| crystal | space group | case | theory | remark | result |
|---|---|---|---|---|---|
| hexagonal La2O3 | P-3m1 | Si on La's site next to a vacancy of La, charge -1, spin 1/2, about C1 symmetry | r2SCAN on HSE06 geometries | this charge is never the stable one | spin population summed over all La atoms -0.02 electrons; spin population summed over all O atoms 1.02 electrons; spin population summed over all Si atoms 0.00 electrons |
| amorphous oxide of Ga and Zn in the atomic ratio 1:2 | - | O atom (bonded to 2 Ga and 1 Zn; 3.81 Å from the defect) at interstitial H (charge -1; as a hydroxyl; nearest metals Zn at 2.5 Å, Ga at 2.5 Å, Zn at 2.6 Å, Ga at 2.7 Å and Zn at 2.8 Å) | LAK on r2SCAN geometries | such values missed their lab check; a learned potential made the glass; it may ionize in a larger cell; metals trap two of the electrons, and in HSE06 such forms are almost never as stable as charge +1 | C_Q(¹⁷O) 5.02 MHz |
| HCl adsorbed on Si-terminated MnP-structured RhSi(011) (b < a < c) precovered with 8.8 Cl nm⁻² | - | A = 1.58 nm² | r2SCAN+rVV10//rev-vdW-DF2 | the same calculation in rev-vdW-DF2 missed its lab check on clean surfaces | chemisorption or physisorption energy (negative if bound) -0.29 eV |
| intermediate in the aqueous cleavage of the Si-C bond of SiH-CH2 at a corner of the cage Si4(CH2)6, whose other corners bear H (a cluster model of SiC) by HF | - | 3 further explicit waters, etchant at 1 mol/L, direct path with no adduct; at this point: with the bond whole | ωB97M-V/SMD//B3LYP-D4 | - | Wiberg bond index of the Si–C bond to the leaving group 0.61; intrinsic atomic orbital (IAO) charge on the Si center 1.25 e; IAO charge on the leaving C -1.05 e |
| BiSbTe₃ | No. 10 | Ca_Bi defect, atomically ordered alloy, growth limit most favourable to defect formation, calcium and bismuth chemical potentials of -3.83 and -0.67 eV, respectively, measured from the elements | r2SCAN+rVV10 with HSE06 band edges | an unsure finite-size correction; not checked against measurements | formation energy at the VBM for charge state -1 0.50 eV; formation energy ΔEf with the Fermi level at the center of the bandgap 0.20 eV |
| Cu | No. 225 | cleavage fracture on a (100) plane decorated with Al_Cu substitutional defects, aluminum sheet concentration 3.92/nm², equivalent to 1 in every 4 primitive planar cells, neutral supercell, split at an interlayer distance of 1.79 Å and then relaxed, Al on the exposed face | DFT-r2SCAN | - | net Bader charge of aluminum 1.22 e; minimum Al-Cu distance 2.528 Å; Al height above the topmost host atom 0.06 Å |
| Si-Si bond of the silicon cluster model SiH₃-SiH₃ undergoing oxidation by Br₂ in aqueous solution | - | concerted oxidation with 3 additional explicit waters, etchant concentration 1 mol L⁻¹ | ωB97M-V/C-PCM//B3LYP-D4 | this method missed its lab check | activation free energy at 25 °C (largest rise from the reactants or any earlier minimum) 90.1 kJ/mol; log10 k (Eyring, per bond, k in s⁻¹, 25 °C, 1 M etchant) -3.0 |
| an N vacancy near the interface of SiO2 on Si3N4 (model 2) | - | 4.9 Å into the amorphous Si3N4 from interface 2, at a site bonded to 3 Si | DFT-HSE06 | one site in one model | net spin moment of the cell at charge 0 1 Bohr magnetons; d(Si–Si), shortest across the vacancy in the 0 charge state 2.37 Å; peak single-atom spin from Hirshfeld population analysis, on Si, in the 0 charge state 0.29 Bohr magnetons |
| amorphous oxide with a metal composition of In:Ga:Zn = 2:1:3 | - | Zn atom (bonded to 5 O; 3.39 Å from the defect) at an O vacancy holding one H (charge +1; as H on metal; the missing O was bonded to 2 In and 1 Ga; nearest metals In at 2.1 Å, In at 2.3 Å, Ga at 2.7 Å, Zn at 3.0 Å and Ga at 3.2 Å) | HSE06 on r2SCAN geometries | such values missed their lab check; a learned potential made the glass; includes a lasting rearrangement of the glass | nuclear quadrupole coupling constant C_Q of ⁶⁷Zn 11.4 MHz |
| ordered Hf₀.₅Zr₀.₅O₂ | No. 7 | nearest-neighbor Ta_Hf–N_O pair, polar orthorhombic phase, Hf and Zr in alternate (001) planes, charge +1, spin 1/2, on the O site with 2 Hf and 1 Zr at a mean 2.11 Å, about C1 symmetry, nucleus: N with 1 Ta at 2.00 Å, 1 Hf at 2.25 Å and 1 Zr at 2.28 Å, part of the defect and with the most spin | r2SCAN on HSE06 geometries | this charge is never the stable one | e²Qq/h (¹⁴N) 5.43 MHz; ∫(ρ↑ − ρ↓) dV over the atom's Voronoi cell 0.807 electrons |
| α-Al₂O₃ | - | diffusion of interstitial hafnium, path: the lowest for long-range travel along one line, charge +2 | DFT-r2SCAN | a doubtful electronic state; not checked against measurements | migration energy Em at ΔV/V0 = -1.5% (hydrostatic) 2.817 eV; migration energy Em at ΔV/V0 = +1.5% (hydrostatic) 2.796 eV; migration barrier Em (ε_biaxial = -2%, (001) plane) 2.910 eV; migration barrier Em (ε_biaxial = +2%, (001) plane) 2.609 eV; activation energy for migration in the most favorable orientation, uniaxially stressed along [100] to -1% strain 2.772 eV; activation energy for migration in the most favorable orientation, uniaxially stressed along [100] to +1% strain 2.724 eV |
| monoclinic HfO₂ | No. 14 | nearest-neighbor Si_Hf–S_O pair, charge -1, spin 1/2, on the O site with 4 Hf at a mean 2.20 Å, about C1 symmetry, nucleus: O with 1 Si at 1.66 Å and 2 Hf at 2.10 to 2.19 Å, 1.66 Å from the atom with the most spin | r2SCAN on HSE06 geometries | this charge is never the stable one | e²qQ/h for ¹⁷O -3.08 MHz; ∫(ρ↑ − ρ↓) dV over the atom's Voronoi cell 0.032 electrons |
| Ir | Fm-3m | randomly placed Ta atoms on Ir sites, 2.9 per 100 lattice sites | LDA on PBEsol geometries | - | g(EF), electronic density of states per atom at the Fermi level 0.87 states/(eV atom) |
| the gas-phase abstraction Rh(C2H4)2(acac) + Br → Rh(CH3C(O)CHC(CH2)O)(C2H4)2 + HBr | - | acac: acetylacetonate | ωB97M-V//ωB97X-D3(BJ) | this method missed its lab check on activation energies | ΔH‡(298 K) relative to separated reactants on the doublet surface 39.7 kJ/mol |
| OH adsorbed on Mo(321) precovered with 9.0 CO per nm² | - | 1.11 nm² cell | rev-vdW-DF2 | the layer has a lower arrangement that the search missed; the search may have missed a lower arrangement of the layer | closest O(ads)–Mo(surf) contact 2.16 Å; adsorbate O–H bond length 0.98 Å |
| ordered Ga₀.₇₅Al₀.₂₅P | No. 215 | Zn_Ga defect, ordered phase of the alloy | DD-RSH-CAM | this method missed its lab check | highest thermodynamically stable charge state 0.00 e; lower limit of the stable charge states -1 e |
| amorphous In-Ga-Zn oxide (In:Ga:Zn = 5:1:6) | - | In atom (neighbours O at 2.14, 2.18, 2.19 and 2.21 Å; H at 1.88 Å; nearest metal In at 3.10 Å; 1.88 Å from the defect) at an O vacancy with one H 3.5 Å away (charge 0; as H on metal; the missing O was bonded to 3 In; the metals nearest to the vacant site are In at 2.0 Å, In at 2.3 Å, In at 2.5 Å, In at 2.8 Å and Zn at 3.4 Å) | DFT-r2SCAN | a learned potential made the glass; it may ionize in a larger cell; this form is never the stable one in HSE06 | s-projected atomic spin population (PAW sphere) 0.005 electrons; p-projected spin density integrated over the atomic PAW sphere 0.005 electrons; d-orbital spin population in the atom's PAW sphere 0.003 electrons |
| alpha-cristobalite SiO₂ (101) surface, single silanol coverage 4.9 /nm² | - | reaction O-Fe(C5H5)* + H2O → O-Fe(OH)* + CpH (co-reactant's ligand exchange; following O-H* + FeCp2 → O-Fe(C5H5)* + CpH; the grafted Fe is bonded to one O and one OH of the surface), surface supercell of 1.63 nm² | rev-vdW-DF2//r2SCAN+rVV10 | r2SCAN+rVV10 missed its lab check on barriers | transition-state energy relative to an intermediate 0.73 eV; apparent activation energy (TS relative to the separated reactants) -0.13 eV; backward barrier from an intermediate 0.98 eV; effective energy barrier including the desorption step (largest climb from any state to any later state) 1.59 eV |
| antipolar orthorhombic (Pbca) ZrO₂ co-doped with 3.12 cat.% Sr and 6.25 cat.% Nb | - | cell and ions relaxed to zero stress, single Zr₂₉Nb₂SrO₆₄ SQS cell | r2SCAN+rVV10 | - | CN_eff(Nb) 6.6; average bond length of Nb 2.049 Å; CN_eff(Zr) 6.8; average bond length of Zr 2.149 Å; CN_eff(Sr) 6.9; average bond length of Sr 2.392 Å |
| dissociation of adsorbed H₂O into OH* and H* on Ru(10-15) bearing 1.2 2,4-dimethylpentadienyl per nm² | - | 1.69 nm² cell, dmpd: 2,4-dimethylpentadienyl | rev-vdW-DF2 | - | O-H separation at the saddle point for the dissociating bond 1.32 Å; abs(ν_imag) at the TS, rigid slab 1298 cm-1; q_Bader(ads) at the TS -0.34 e; ZPVE correction to the forward barrier height -0.22 eV |
| polar orthorhombic ZrO₂ (space group 29) with cation-site La at 6.25% and compensating O vacancies on 1.56% of the O sublattice | - | film orientation (111), biaxial strain +2%, one Zr₃₀La₂O₆₃ SQS, switching path: uniform, via Pbcm, oxygen through the cation planes | DFT-r2SCAN | the same calculation in r2SCAN+rVV10 missed its lab check; real films switch at far lower fields | intrinsic coercive field from the maximum slope of the switching path, forward 16.1 MV/cm; intrinsic coercive field from the maximum slope of the switching path, backward 14.9 MV/cm |
| zircon-type HfO₄Si | - | nearest-neighbor Ti_Hf–N_O pair, in the q = +1 charge state | DFT-r2SCAN | - | Bader charge on a single O atom at 1.4 Å from the defect centre -1.04 e; Bader charge on a single O atom at 2.0 Å from the defect centre -1.44 e; O Bader charge averaged over 2 atoms located 2.2 Å from the center of the defect -1.44 e; Bader charge on a single Si atom at 2.3 Å from the defect centre 3.15 e; Bader charge on a single O atom at 2.8 Å from the defect centre -1.44 e; Bader charge on a single Hf atom at 2.8 Å from the defect centre 2.71 e |
| C | No. 227 | nearest-neighbor Sn_C–Be_C pair, charge +1, spin 1/2, about Cs symmetry, nucleus: C with 3 C at 1.50 to 1.52 Å and 1 Sn at 2.00 Å, with the most spin, mean of 2 alike | DD-PBE0 on HSE06 geometries | - | isotropic ¹³C hyperfine coupling constant 27.1 MHz; axial component b of the carbon-13 hyperfine tensor (A∥ = a + 2b) 21.9 MHz; ∫(ρ↑ − ρ↓) dV over the atom's Voronoi cell 0.178 electrons |
| Si(111) slab with every first-layer Si singly terminated by Cl | - | O atom (in O2Ru; bonded to Ru) of reacted RuO4 (split into ClO2Ru (with Cl from the slab, on Si) and 2 × O (on Si)), adsorption density 0.87 nm⁻² | r2SCAN ΔSCF on r2SCAN+rVV10 geometries | not checked against measurements; other products may be lower; less sure, as electrons probably drifted into a level that the hole pulls down | O 1s XPS chemical shift referenced to the O atom bonded to Ru in the free RuO₄ molecule -2.44 eV; electronic relaxation part of the oxygen 1s XPS shift, referenced to O attached to Ru in RuO₄ vapour -2.67 eV |
| amorphous oxide with a metal composition of In:Ga:Zn = 10:1:1 | - | O atom (bonded to 3 In and 1 Zn; 2.81 Å from the defect) at an O vacancy holding two H (charge +2; as one H on metal and a hydroxyl; the missing O was bonded to 3 In and 1 Ga; nearest metals Ga at 1.8 Å, In at 2.2 Å, In at 2.5 Å, In at 2.8 Å and In at 3.6 Å) | DFT-r2SCAN | not checked against measurements; a learned potential made the glass; includes a lasting rearrangement of the glass; without the cell's charged background, about 0.2 eV higher per unit of positive charge; with the core hole its sign may differ | initial-state oxygen 1s core-electron binding energy minus its mean value in the film without defects 0.73 eV; initial-state contribution to the O 1s binding energy shift, referenced to the same atom with no defect present -0.05 eV |
| reaction IrCl3* + Si* → IrCl2* + SiCl* on Si-terminated IrSi(011) (axes b < a < c) precovered with 7.6 Si per nm² | - | A = 1.57 nm² | optB88-vdW//rev-vdW-DF2 | the same calculation in rev-vdW-DF2 missed its lab check on clean surfaces' barriers; an adsorbed state may be short-lived; it may split as it lands; the surface itself rearranges | ETS − EIS, with the reactants adsorbed separately as the initial state 0.93 eV |
| HfO₂/SiO₂ bilayer on (001) silicon | - | Si atom (bonded to 4 O at 1.60 to 1.63 Å; 3.9 Å from the defect's centre; 1.7 Å into the amorphous SiO2 from the SiO2/HfO2 interface nearest the channel's upper face) at interstitial O (charge 0; 1.1 Å into the amorphous SiO2 from the Si/SiO2 interface at the channel's upper face) in a stack | r2SCAN ΔSCF on HSE06 geometries | atoms' shifts narrowly missed their lab check; one small model of the interface; atoms move off their sites; the frozen core made Si's shifts 12% too large in test molecules; includes this model's interface dipole | Si 2p XPS chemical shift from the mean binding energy inside the defect-free silicon 3.42 eV |
| Bi atom occupying an Ti site in amorphous TiB₂ | - | arithmetic mean over sites | DFT-r2SCAN | not checked against measurements; a learned potential made the glass; some hops differ from the host atom's; sites were chosen for an easy hop of the host's atom | defect-pair binding energy with a neighbouring V_Ti (positive: attractive, negative: repulsive) 1.17 eV |
| GaAlAs2 (P-4m2) with Mg on 6.25% of the Al sites (6.8×10²⁰ cm⁻³) | - | ordered alloy, periodic array of neutral dopants, at the undoped r2SCAN lattice, no spin-orbit coupling | DFT-r2SCAN | not checked against measurements | dopant-induced VB edge shift (host-core reference) 0.066 eV; spectral weight retained by the valence band edge 97 %; Mg contribution to the valence band maximum 0.5 %; CBM shift upon doping, with host-core alignment 0.039 eV; remaining spectral weight at the bottom of the conduction band 98 %; percentage contribution of magnesium to the conduction band minimum (CBM) 0.1 % |
| am-Ga₂O₃ | - | O atom (bonded to 3 Ga; 2.91 Å from the defect) at an O vacancy holding one H (charge -1; as H on metal; the missing O was bonded to 3 Ga; nearest metals Ga at 1.4 Å, Ga at 1.5 Å, Ga at 2.6 Å, Ga at 2.8 Å and Ga at 3.4 Å) | HSE06 on r2SCAN geometries | such values missed their lab check; a learned potential made the glass; the structure isn't a minimum in HSE06; metals trap two of the electrons | C_Q(¹⁷O) 5.93 MHz |
| reaction Ti(CH3)2Cp2* → Ti(cyclo[CCHCHCHCH])(CH3)2(Cp)* + H* on Si-terminated C54-TiSi2(111) precovered with 8.8 Cl per nm² | - | A = 1.82 nm² | harmonic transition-state theory on r2SCAN+rVV10//rev-vdW-DF2 | the same calculation in rev-vdW-DF2 missed its lab check on clean surfaces' barriers; the surface itself rearranges; the layer rearranges into a lower form than its reference; the barrier may be far too high, as the path may not begin at the reactant's lowest pose; counts from the reactant's rearranged layer; the top may be too high, as its layer is in a higher form than the reactant's; may include a further rebuilding of the surface; may be too fast, as any rise to the separated fragments isn't counted | log10 k_fwd (s⁻¹) at 200 °C -17.5; log10 k_fwd (s⁻¹) at 300 °C -12.1; log10 k_fwd (s⁻¹) at 400 °C -8.3 |
| Si-substituted AlSb (F-43m, Al-site dopant fraction 6.25%, dopant concentration 1.1×10²¹ cm⁻³) | - | non-SOC calculation, ordered array of charge-neutral dopants, undoped r2SCAN+rVV10 cell parameters | LAK on r2SCAN geometries | not checked against measurements; its carriers are neither clearly free nor bound | total magnetic moment per dopant 0.59 Bohr magnetons; local magnetic moment of Si 0.07 Bohr magnetons; magnetic moment on the atoms neighboring Si 0.16 Bohr magnetons |